With r2SCAN meta-GGA, we obtain for Sc<sub>6</sub>Rh<sub>2</sub>O [P2<sub>1</sub>/c] an electron occupation of the 3d subshell per scandium atom of 1.8, a barycentre of the filled part of the Sc 3d band referenced to the Fermi energy of -1.71 eV, an electron occupation of the 4d subshell per rhodium atom of 8.4, a barycentre of the filled part of the Rh 4d band referenced to the Fermi energy of -2.82 eV, an electron occupation of the 2p subshell per oxygen atom of 5.0 and a barycentre of the filled part of the O 2p band referenced to the Fermi energy of -6.61 eV.
Calculations on Ca<sub>2</sub>Cu<sub>3</sub>Ge<sub>5</sub> [Ibam] with r2SCAN meta-GGA yield an electron occupation of the 3d subshell per copper atom of 9.7, a barycentre of the filled part of the Cu 3d band referenced to the Fermi energy of -3.62 eV, an electron occupation of the 4s subshell per germanium atom of 1.6, a barycentre of the filled part of the Ge 4s band referenced to the Fermi energy of -8.69 eV, an electron occupation of the 4p subshell per germanium atom of 3.2 and a barycentre of the filled part of the Ge 4p band referenced to the Fermi energy of -3.49 eV.
With r2SCAN+U, we obtain for BiSnMoO<sub>6</sub> [P4<sub>2</sub>nm] an electron occupation of the 6s subshell per bismuth atom of 1.7, an occupied Bi 6s band center relative to the valence band maximum of -8.65 eV, an electron occupation of the 6p subshell per bismuth atom of 1.2, an occupied Bi 6p band center relative to the valence band maximum of -5.06 eV, an electron occupation of the 5s subshell per tin atom of 0.7 and an occupied Sn 5s band center relative to the valence band maximum of -7.94 eV.
With r2SCAN meta-GGA, we obtain for MgMnRu2C [P4/mmm] an electron occupation of the 3d subshell per manganese atom of 5.5, a barycentre of the filled part of the Mn 3d band referenced to the Fermi energy of -2.78 eV, an electron occupation of the 4d subshell per ruthenium atom of 7.3, a barycentre of the filled part of the Ru 4d band referenced to the Fermi energy of -2.28 eV, an electron occupation of the 2p subshell per carbon atom of 3.3 and a barycentre of the filled part of the C 2p band referenced to the Fermi energy of -5.23 eV.
With r2SCAN meta-GGA, we obtain for Ca<sub>2</sub>Y<sub>3</sub>NpN<sub>6</sub> [C2/m] an electron occupation of the 4d subshell per yttrium atom of 1.4, an occupied Y 4d band center relative to the valence band maximum of -2.53 eV, an electron occupation of the 6d subshell per neptunium atom of 1.9, an occupied Np 6d band center relative to the valence band maximum of -3.07 eV, an electron occupation of the 5f subshell per neptunium atom of 3.7 and an occupied Np 5f band center relative to the valence band maximum of -1.25 eV.
Calculations on Ba<sub>2</sub>Au<sub>4</sub>Ga<sub>3</sub>Ge [P-4m2] with r2SCAN meta-GGA yield an electron occupation of the 4p subshell per gallium atom of 2.4, a barycentre of the filled part of the Ga 4p band referenced to the Fermi energy of -2.95 eV, an electron occupation of the 4s subshell per germanium atom of 1.7, a barycentre of the filled part of the Ge 4s band referenced to the Fermi energy of -8.24 eV, an electron occupation of the 4p subshell per germanium atom of 3.1 and a barycentre of the filled part of the Ge 4p band referenced to the Fermi energy of -2.86 eV.
Calculations on SrMg<sub>2</sub>Pd<sub>2</sub> [I4/mmm] with r2SCAN meta-GGA yield an electron occupation of the 4d subshell per palladium atom of 9.7 and a barycentre of the filled part of the Pd 4d band referenced to the Fermi energy of -2.97 eV.
With r2SCAN meta-GGA, we obtain for Sr<sub>4</sub>Ce<sub>3</sub>NpN<sub>8</sub> [R-3m] an electron occupation of the 5d subshell per cerium atom of 1.7, an occupied Ce 5d band center relative to the valence band maximum of -2.61 eV, an electron occupation of the 4f subshell per cerium atom of 0.9, an occupied Ce 4f band center relative to the valence band maximum of -1.64 eV, an electron occupation of the 6d subshell per neptunium atom of 1.7 and an occupied Np 6d band center relative to the valence band maximum of -2.68 eV.
Calculations on La6GaAl [I4/mmm] with r2SCAN meta-GGA yield an electron occupation of the 5d subshell per lanthanum atom of 2.2, a barycentre of the filled part of the La 5d band referenced to the Fermi energy of -1.16 eV, an electron occupation of the 4f subshell per lanthanum atom of 0.1, a barycentre of the filled part of the La 4f band referenced to the Fermi energy of -0.76 eV, an electron occupation of the 4s subshell per gallium atom of 1.2 and a barycentre of the filled part of the Ga 4s band referenced to the Fermi energy of -5.99 eV.
With r2SCAN+rVV10, we obtain for C<sub>16</sub>H<sub>18</sub>RuS<sub>2</sub> [P-1] an electron occupation of the 4d subshell per ruthenium atom of 6.9, an occupied Ru 4d band center relative to the valence band maximum of -2.27 eV, an electron occupation of the 2p subshell per carbon atom of 3.1, an electron occupation of the 1s subshell per hydrogen atom of 0.7, an occupied H 1s band center relative to the valence band maximum of -6.31 eV and an electron occupation of the 3p subshell per sulfur atom of 4.3.
With r2SCAN meta-GGA, we obtain for ordered SrGa<sub>0.5</sub>Al<sub>1.5</sub> [Pmm2] an electron occupation of the 4s subshell per gallium atom of 1.2, a barycentre of the filled part of the Ga 4s band referenced to the Fermi energy of -6.44 eV, an electron occupation of the 4p subshell per gallium atom of 2.7, a barycentre of the filled part of the Ga 4p band referenced to the Fermi energy of -1.85 eV, an electron occupation of the 3p subshell per aluminum atom of 2.6 and a barycentre of the filled part of the Al 3p band referenced to the Fermi energy of -1.84 eV.
Calculations on La<sub>4</sub>N<sub>2</sub>SeS<sub>2</sub> [C2/m] with r2SCAN+rVV10 yield an electron occupation of the 5d subshell per lanthanum atom of 1.6, an occupied La 5d band center relative to the valence band maximum of -2.30 eV, an electron occupation of the 4f subshell per lanthanum atom of 0.2, an occupied La 4f band center relative to the valence band maximum of -1.14 eV, an electron occupation of the 2p subshell per nitrogen atom of 3.8 and an occupied N 2p band center relative to the valence band maximum of -1.12 eV.